Compound; Symmetry; System; Functional; Remark; Formation energy [eV/atom]
W₆SeS₃; Amm2, No. 38; -; r2SCAN+rVV10; -; -0.01
Ti3Si4C7; R3m; -; HSE06 hybrid DFT; doubtful: it includes the strain energy of another functional's geometry; -0.21
Cs₄Se₂TeS₃; Cc, No. 9; P1 order with 62% unlike pairs; DFT-LDA; doubtful: it includes the strain energy of another functional's geometry; -0.85
Ga2Bi2Se5; P-3m1; -; r2SCAN+rVV10; -; -0.39
CdLi₂SiTe₄; I4̄2m, No. 121; -; DFT (PBEsol); -; -0.47
HgZn3SeTe3; Amm2; -; DFT (PBEsol); -; -0.35
Sc₆SnGeTe₄; C2/m, No. 12; -; HSE06 hybrid DFT; doubtful: it includes the strain energy of another functional's geometry; -1.16
ZnRhF₆; R3̄, No. 148; -; SevenNet-l3i5 (machine-learned potential); -; -1.83
C12H12I4CuN2; P-1; -; BEEF-vdW; -; -0.13
Li₂CdTe₂; P2₁/m, No. 11; -; r2SCAN meta-GGA; -; -0.79
C₁₂H₁₂Cl₄CuN₂; P1̄, No. 2; -; N12; doubtful: it includes the strain energy of another functional's geometry; -0.20
Au3Ni4; C2/m; spins ferromagnetic; AM05; doubtful: it includes the strain energy of another functional's geometry; 0.15